First-principles data

Task: estimate the GGA-PBEsol result for Sn4Hg2S3Te3 (Pm) (at 4 GPa).
Answer: calculated band gap 0.27 eV